With SevenNet-0 (machine-learned potential), we obtain for Mg3Er (Fm-3m) a formation energy of -0.05 eV/atom. Calculations on Ta₃WCo₂ (Fmm2) (biaxially strained by +1.5% in the (001) plane) with GGA-PBEsol (remark: without LO-TO splitting) yield a highest optical phonon frequency at Γ of 337 cm⁻¹. With MACE-MPA-0 (machine-learned potential), we obtain for Au3Zn (P-6m2) an elastic tensor component C44 of 28.48 GPa, a Voigt-Reuss-Hill Poisson ratio ν_VRH of 0.416, a v_L (polycrystal) of 3.038 km s⁻¹, a S-wave velocity of the polycrystalline material of 1.151 km s⁻¹ and a Debye temperature from elastic constants of 150.1 K. With LDA, we obtain for ZnHg₃S₄ (Amm2) (using the ZnHg₃Se₄ cell parameters) (remark: without LO-TO splitting) a highest optical phonon frequency at Γ of 262 cm⁻¹.